Ru(C5H5)2(s), orthorhombic molecular crystal, Pnma (No. 62), Z = 4 / PBE0-D4//rev-vdW-DF2 (remark: the same calculation in rev-vdW-DF2 missed its lab check on differences between like compounds) / static sublimation energy (no vibrations) 82.0 kJ/mol / sublimation enthalpy at 298 K 75.7 kJ/mol / D4 dispersion part of the static sublimation energy 83.8 kJ/mol
solid Ru(C5H4Me)2, molecular solid, P21/c, 4 f.u. per primitive cell, assumed isostructural with the iron analogue / rev-vdW-DF2 (remark: this method missed its lab check on differences between like compounds; this functional's sublimation energies depend on the pseudopotentials) / static sublimation energy (no vibrations) 93.8 kJ/mol / sublimation enthalpy at 298 K 88.8 kJ/mol / energy to separate the crystal into unrelaxed molecules 95.1 kJ/mol / energy change of a free molecule on relaxing from its shape in the crystal -1.3 kJ/mol
solid Zn(phen)(acac)2, molecular crystal, space group Pbcn, 4 formula units per primitive cell / PBE0-D4//rev-vdW-DF2 (remark: the same calculation in rev-vdW-DF2 missed its lab check on differences between like compounds) / static sublimation energy (no vibrations) 182.7 kJ/mol / sublimation enthalpy at 298 K (estimated as the static energy minus 2RT) 177.8 kJ/mol / D4 dispersion part of the static sublimation energy 169.6 kJ/mol
solid Zr(C15H27NSi)(C5H5)(Me) (C15H27NSi has SMILES Cc1c(C)c(C)[c-]([Si](C)(C)[N-]C(C)(C)C)c1C), molecular crystal, space group Pna21, 4 formula units per primitive cell, an ordered model of a disordered crystal / PBE0-D4//rev-vdW-DF2 (remark: the same calculation in rev-vdW-DF2 missed its lab check on differences between like compounds) / static sublimation energy (no vibrations) 103.0 kJ/mol / sublimation enthalpy at 298 K (estimated as the static energy minus 2RT) 98.1 kJ/mol / D4 dispersion part of the static sublimation energy 120.9 kJ/mol
solid Cu(C8H5F3NO)2 (C8H5F3NO has SMILES [O-]C(=Cc1ccccn1)C(F)(F)F), molecular crystal, sp. gr. P-1, Z(primitive) = 2 / PBE0-D4//rev-vdW-DF2 (remark: the same calculation in rev-vdW-DF2 missed its lab check on differences between like compounds) / static sublimation energy (no vibrations) 139.2 kJ/mol / sublimation enthalpy at 298 K 135.1 kJ/mol / D4 dispersion part of the static sublimation energy 152.2 kJ/mol
sublimation 1/2 Zn2(C5H15N2Si)2(Et)2(s) → ZnC7H20N2Si(g) (C5H15N2Si has SMILES CN(C)[N-][Si](C)(C)C), molecular crystal, space group P-1, 1 formula unit per primitive cell, an ordered model of a disordered crystal / r²SCAN+rVV10//rev-vdW-DF2 (remark: the same calculation in rev-vdW-DF2 missed its lab check on differences between like compounds) / static sublimation energy (no vibrations) 119.0 kJ/mol / sublimation enthalpy at 298 K (estimated as the static energy minus 2RT) 114.0 kJ/mol
sublimation Al2(dmap)2(Me)4(s) → Al2(dmap)2(Me)4(g), molecular crystal, SG P21/c, 4 f.u./primitive cell, hypothetical packing from the In analog, disordered structure modeled as ordered / rev-vdW-DF2 (remark: this method missed its lab check on differences between like compounds; this functional's sublimation energies depend on the pseudopotentials) / static sublimation energy (no vibrations) 124.7 kJ/mol / sublimation enthalpy at 298 K (estimated as the static energy minus 2RT) 119.8 kJ/mol / energy to separate the crystal into unrelaxed molecules 127.4 kJ/mol / energy change of a free molecule on relaxing from its shape in the crystal -2.7 kJ/mol
solid Ti(C5Me5)2(OtBu), molecular crystal, space group P21/c, 4 formula units per primitive cell / PBE0-D4//rev-vdW-DF2 (remark: the same calculation in rev-vdW-DF2 missed its lab check on differences between like compounds) / static sublimation energy (no vibrations) 102.9 kJ/mol / sublimation enthalpy at 298 K (estimated as the static energy minus 2RT) 98.0 kJ/mol / D4 dispersion part of the static sublimation energy 123.6 kJ/mol
sublimation Sm(C2H12B2N)3(s) → Sm(C2H12B2N)3(g) (C2H12B2N has SMILES [BH3-][N+]([BH3-])(C)C), chain structure, P21/c, Z = 4 (primitive cell) / PBE0-D4//rev-vdW-DF2 (remark: the same calculation in rev-vdW-DF2 missed its lab check on differences between like compounds) / static sublimation energy (no vibrations) 113.6 kJ/mol / sublimation enthalpy at 298 K (estimated as the static energy minus 2RT) 108.7 kJ/mol / D4 dispersion part of the static sublimation energy 117.8 kJ/mol
solid-to-gas transition 2 ZrF4 → Zr2F8, framework structure, space group P42/m, 8 formula units per primitive cell / rev-vdW-DF2 (remark: this method missed its lab check on differences between like compounds; this functional's sublimation energies depend on the pseudopotentials) / static sublimation energy (no vibrations) 316.3 kJ/mol / sublimation enthalpy at 298 K 312.2 kJ/mol
solid Ti(C9H13)(C5H5)Cl2 (C9H13 has SMILES CCCCc1ccc[cH-]1), molecular crystal, space group Pna21, 4 formula units per primitive cell, hypothetical packing copied from the Zr analogue / PBE0-D4//rev-vdW-DF2 (remark: the same calculation in rev-vdW-DF2 missed its lab check on differences between like compounds) / static sublimation energy (no vibrations) 119.3 kJ/mol / sublimation enthalpy at 298 K (estimated as the static energy minus 2RT) 114.3 kJ/mol / D4 dispersion part of the static sublimation energy 107.4 kJ/mol
sublimation Mg2(dmamp)2(acac)2(s) → Mg2(dmamp)2(acac)2(g), molecular crystal, sp. gr. P-1, Z(primitive) = 1 / PBE0-D4//rev-vdW-DF2 (remark: the same calculation in rev-vdW-DF2 missed its lab check on differences between like compounds) / static sublimation energy (no vibrations) 125.9 kJ/mol / sublimation enthalpy at 298 K 120.9 kJ/mol / D4 dispersion part of the static sublimation energy 149.1 kJ/mol
sublimation 1/2 Zn2(C6H19N4Si)2(Et)2(s) → ZnC8H24N4Si(g) (C6H19N4Si has SMILES CN(C)[Si]([NH-])(N(C)C)N(C)C), molecular crystal, sp. gr. P21/c, Z(primitive) = 2 / r²SCAN+rVV10//rev-vdW-DF2 (remark: the same calculation in rev-vdW-DF2 missed its lab check on differences between like compounds) / static sublimation energy (no vibrations) 160.7 kJ/mol / sublimation enthalpy at 298 K (estimated as the static energy minus 2RT) 155.8 kJ/mol
sublimation Cu2(C5H10NSe2)4(s) → Cu2(C5H10NSe2)4(g) (C5H10NSe2 has SMILES CCN(CC)C(=[Se])[Se-]), molecular crystal, sp. gr. P21/c, Z(primitive) = 2 / rev-vdW-DF2 (remark: this method missed its lab check on differences between like compounds; this functional's sublimation energies depend on the pseudopotentials) / static sublimation energy (no vibrations) 270.9 kJ/mol / sublimation enthalpy at 298 K (estimated as the static energy minus 2RT) 266.0 kJ/mol / energy to separate the crystal into unrelaxed molecules 282.4 kJ/mol / energy change of a free molecule on relaxing from its shape in the crystal -11.5 kJ/mol
solid Rh(C6H10O)(C5H5) (C6H10O has SMILES C=CCOCC=C), molecular solid, P21/c, 4 f.u. per primitive cell, assumed isostructural with the cobalt analogue / PBE0-D4//rev-vdW-DF2 (remark: the same calculation in rev-vdW-DF2 missed its lab check on differences between like compounds) / static sublimation energy (no vibrations) 96.0 kJ/mol / sublimation enthalpy at 298 K (estimated as the static energy minus 2RT) 91.0 kJ/mol / D4 dispersion part of the static sublimation energy 97.4 kJ/mol
solid Al(C7H11N2)(Me)2 (C7H11N2 has SMILES CN(C)Cc1ccc[n-]1), molecular crystal, sp. gr. P21/c, Z(primitive) = 4 / rev-vdW-DF2 (remark: this method missed its lab check on differences between like compounds; this functional's sublimation energies depend on the pseudopotentials) / static sublimation energy (no vibrations) 97.3 kJ/mol / sublimation enthalpy at 298 K (estimated as the static energy minus 2RT) 92.3 kJ/mol / energy to separate the crystal into unrelaxed molecules 100.1 kJ/mol / energy change of a free molecule on relaxing from its shape in the crystal -2.8 kJ/mol